crystal; case; functional; remark; result
Mg-Si co-doped wurtzite AlN with 8.33% Mg and 8.33% Si on the cation sites; stress-free, one quasi-random Al40Mg4Si4N48 cell, single domain; DFT-PBEsol; not checked against measurements; "elastic stiffness coefficient c11 (Voigt notation) 362 GPa; elastic stiffness coefficient c12 (Voigt notation) 132 GPa; elastic stiffness coefficient c13 (Voigt notation) 105 GPa; elastic stiffness coefficient c33 (Voigt notation) 334 GPa; elastic stiffness coefficient c44 (Voigt notation) 106 GPa"
polar Pca2₁ phase of HfO2 with 6.25 cat.% Y and 6.25 cat.% Nb; (001) film at -2% biaxial strain, one quasi-random Hf28Y2Nb2O64 cell, single domain, axis 1 the long one and 3 along the polarization as counted from fluorite; DFT-r2SCAN; not checked against measurements; "elastic stiffness coefficient c11 (Voigt notation) 453 GPa; elastic stiffness coefficient c22 (Voigt notation) 418 GPa; elastic stiffness coefficient c33 (Voigt notation) 428 GPa; elastic stiffness coefficient c23 (Voigt notation) 153 GPa; elastic stiffness coefficient c13 (Voigt notation) 139 GPa; elastic stiffness coefficient c12 (Voigt notation) 194 GPa"
wurtzite Al0.83Sc0.17N with compensating vacancies on 4.17% of the cation sites and compensating vacancies on 4.17% of the N sites; stress-free, one quasi-random Al38Sc8N46 cell, single domain; r²SCAN+rVV10; -; "elastic stiffness coefficient c11 (Voigt notation) 302 GPa; elastic stiffness coefficient c12 (Voigt notation) 133 GPa; elastic stiffness coefficient c13 (Voigt notation) 109 GPa; elastic stiffness coefficient c33 (Voigt notation) 213 GPa; elastic stiffness coefficient c44 (Voigt notation) 97 GPa"
Gd-substituted wurtzite AlN (8.33% cation-site substitution); (0001) film at +1% biaxial strain, one quasi-random Al44Gd4N48 cell, single domain; DFT-r2SCAN; not checked against measurements; "elastic stiffness coefficient c11 (Voigt notation) 339 GPa; elastic stiffness coefficient c12 (Voigt notation) 124 GPa; elastic stiffness coefficient c13 (Voigt notation) 109 GPa; elastic stiffness coefficient c33 (Voigt notation) 312 GPa; elastic stiffness coefficient c44 (Voigt notation) 111 GPa"